Computed values

L12 NbZn3 (space group Pm-3m, cubic), r²SCAN geometry
functional: r²SCAN + spin-orbit coupling
ρ₀λ product (constant mean free path approximation): 15.0 ×10⁻¹⁶ Ω m²

Ru9Zn7Sb8 (space group Fm-3m, cubic), r²SCAN geometry
functional: r²SCAN + spin-orbit coupling
ρ₀λ product (constant mean free path approximation): 39.6 ×10⁻¹⁶ Ω m²

SrAu2Al2 (space group P4/nmm, tetragonal), r²SCAN geometry
functional: r²SCAN + spin-orbit coupling
(ρ₀λ)_a, constant mean free path: 11.5 ×10⁻¹⁶ Ω m²
ρ₀λ product along c (constant mean free path approximation): 39.5 ×10⁻¹⁶ Ω m²
resistivity × mean free path (constant MFP, based on direction-averaged conductivity): 15.1 ×10⁻¹⁶ Ω m²

Zr2Ir (space group I4/mcm, tetragonal), r²SCAN geometry
functional: r2SCAN
remark: the lattice has imaginary phonons at 295 K in one or more functionals
(ρ₀λ)_a, constant mean free path: 14.7 ×10⁻¹⁶ Ω m²
ρ₀λ product along c (constant mean free path approximation): 13.4 ×10⁻¹⁶ Ω m²
resistivity × mean free path (constant MFP, based on direction-averaged conductivity): 14.2 ×10⁻¹⁶ Ω m²

niobium digermanide (space group P6222, hexagonal), r²SCAN geometry
functional: r²SCAN + spin-orbit coupling
(ρ₀λ)_a, constant mean free path: 17.5 ×10⁻¹⁶ Ω m²
ρ₀λ product along c (constant mean free path approximation): 18.7 ×10⁻¹⁶ Ω m²
resistivity × mean free path (constant MFP, based on direction-averaged conductivity): 17.9 ×10⁻¹⁶ Ω m²

mercury (space group R-3m, rhombohedral), r²SCAN geometry
functional: HSE06
remark: the lattice has imaginary phonons at 295 K in one or more functionals
(ρ₀λ)_a, constant mean free path: 13.1 ×10⁻¹⁶ Ω m²
ρ₀λ product along c (constant mean free path approximation): 9.78 ×10⁻¹⁶ Ω m²
resistivity × mean free path (constant MFP, based on direction-averaged conductivity): 11.8 ×10⁻¹⁶ Ω m²

BaZnPb (space group P63/mmc, hexagonal), r²SCAN geometry
functional: LAK
(ρ₀λ)_a, constant mean free path: 111 ×10⁻¹⁶ Ω m²
ρ₀λ product along c (constant mean free path approximation): 278 ×10⁻¹⁶ Ω m²
resistivity × mean free path (constant MFP, based on direction-averaged conductivity): 139 ×10⁻¹⁶ Ω m²

ZrB12 (space group Fm-3m), r2SCAN structure
functional: PBEsol
ρ₀λ product (constant mean free path approximation): 13.1 ×10⁻¹⁶ Ω m²

C40 vanadium disilicide (space group P6222, hexagonal), r²SCAN geometry
functional: r2SCAN
(ρ₀λ)_a, constant mean free path: 18.1 ×10⁻¹⁶ Ω m²
ρ₀λ product along c (constant mean free path approximation): 16.6 ×10⁻¹⁶ Ω m²
resistivity × mean free path (constant MFP, based on direction-averaged conductivity): 17.5 ×10⁻¹⁶ Ω m²

Mg4Ir7As6 (space group Im-3m, cubic), r²SCAN geometry
functional: r²SCAN + spin-orbit coupling
ρ₀λ product (constant mean free path approximation): 32.8 ×10⁻¹⁶ Ω m²

hafnium triiodide (space group P63/mcm, hexagonal), r²SCAN geometry
functional: r2SCAN
remark: without dispersion, so weakly bound layers or chains may lie too far apart
(ρ₀λ)_a, constant mean free path: 213 ×10⁻¹⁶ Ω m²
ρ₀λ product along c (constant mean free path approximation): 30.0 ×10⁻¹⁶ Ω m²
resistivity × mean free path (constant MFP, based on direction-averaged conductivity): 70.2 ×10⁻¹⁶ Ω m²

Sc3OsC4 (space group Immm), r2SCAN structure, axes a < b < c
functional: r²SCAN + spin-orbit coupling
(ρ₀λ)_a, constant mean free path: 28.1 ×10⁻¹⁶ Ω m²
ρ₀λ product along b (constant mean free path approximation): 9.39 ×10⁻¹⁶ Ω m²
ρ₀λ product along c (constant mean free path approximation): 53.4 ×10⁻¹⁶ Ω m²
resistivity × mean free path (constant MFP, based on direction-averaged conductivity): 18.7 ×10⁻¹⁶ Ω m²